V_O defect in the interface region of a-Al$_2$O$_3$ on a-SiO$_2$, 2.6 Å into the amorphous Al2O3 from interface 1
functional: TASK
remark: one site in one model; shallow levels aren't counted; a nearby site is lower; a lower state of another sort isn't counted; a lower structure may be missing
equilibrium trap charge state with E$_F$ at E$_v$ of a-Al$_2$O$_3$: 2 e
stable charge state at the CBM of amorphous Al$_2$O$_3$: -2 e